First-principles data

polar Pca2₁ HfO2 containing La on 12.5% of cation sites together with compensating O-site vacancies on 3.12% of O sites, (001) film under 0% biaxial strain, one quasirandom Hf28La4O62 supercell, lowest of the unconstrained polarization-reversal paths found, 32 f.u. reversed by r2SCAN+rVV10 (remark: not checked against measurements) → switching barrier 81.3 meV per formula unit
wurtzite AlN alloyed with Be and Hf at 25% and 25% of the cation sites, respectively, σ = 0, Al24Be12Hf12N48 SQS (one configuration), lowest path found for P reversal of 48 f.u., no constraint on the path by r2SCAN+rVV10 (remark: not checked against measurements) → switching barrier 51.6 meV per formula unit
ZrO2 (Pca2₁) doped with Ti at 12.5% of the cation sublattice, ε = 0% (biaxial), (111) film, Zr28Ti4O64 SQS supercell, uniform P reversal along the tetragonal-mediated path by DFT-LDA (remark: not checked against measurements) → switching barrier 40.5 meV per formula unit, energy of the reversed state relative to the start, with the dopants left in place 2.5 meV per formula unit, spontaneous polarization (half the charge switched along c) 57.6 μC/cm²
polar orthorhombic (Pca21) ZrO2 with Sr on 3.12% of the cation sites and W on 3.12% of the cation sites, stress-free, one quasi-random Zr30SrWO64 cell, uniform polarization reversal with the polar and spacer layers swapping roles by r2SCAN meta-GGA (remark: not checked against measurements) → switching barrier 27.2 meV per formula unit, energy of the reversed state relative to the start, with the dopants left in place 0.8 meV per formula unit, spontaneous polarization (half the charge switched along c) 49.4 μC/cm²
Hf0.5Zr0.5O2 in space group Pca2₁ (No. 29), (011) film with εxx = εyy = -2% in the film plane, one Hf16Zr16O64 SQS supercell, homogeneous reversal via space group Pbcm, O atoms traversing the cation planes by HSE06 on r2SCAN+rVV10 geometries (remark: not checked against measurements) → switching barrier 166.6 meV per formula unit
polar Pca2₁ Hf0.5Zr0.5O2 containing Mg on 3.12% of cation sites together with compensating O-site vacancies on 1.56% of O sites, (001) film with εxx = εyy = +1% in the film plane, one Zr16Hf15MgO63 SQS supercell, homogeneous reversal via space group Pbcm, O atoms traversing the cation planes by r2SCAN+rVV10 (remark: not checked against measurements) → switching barrier 147.5 meV per formula unit, energy of the reversed state relative to the start, with the dopants left in place 0.6 meV per formula unit, spontaneous polarization (half the charge switched along c) 67.4 μC/cm²
wz-ZnO with a cation-site Cd concentration of 25%, (0001) film, +3% biaxial strain, Zn36Cd12O48 SQS cell, homogeneous polarization switching via the h-BN-like structure by r2SCAN+rVV10 (remark: not checked against measurements) → switching barrier 97.9 meV per formula unit, energy of the reversed state relative to the start, with the dopants left in place 0.7 meV per formula unit, spontaneous polarization (half the charge switched along c) 64.3 μC/cm²
polar Pca2₁ Hf0.5Zr0.5O2 containing Er on 6.25% of cation sites together with compensating O-site vacancies on 1.56% of O sites, (111) film under -2% biaxial strain, one quasirandom Hf15Zr15Er2O63 supercell, lowest of the unconstrained polarization-reversal paths found, 32 f.u. reversed by r2SCAN meta-GGA (remark: not checked against measurements) → switching barrier 34.0 meV per formula unit